Calculated properties

Compound, Space group, System, Method, Result
Mg2ZnO3, P2/m, -, LDA, lattice constant a 5.122 Å; lattice constant b 2.962 Å; lattice constant c 7.243 Å; β of the conventional cell 90.03 °
Sr2TiRuO6, "P4/mmm, no. 123", "nitrogen-for-oxygen substitution (N_O) (next to 2 Ru), 1/24 substitution", r2SCAN, lattice constant a 5.585 Å; lattice constant c 3.854 Å; mean distance from the doped site to its 2 nearest neighbours 1.781 Å; change in volume per atom 0.118 %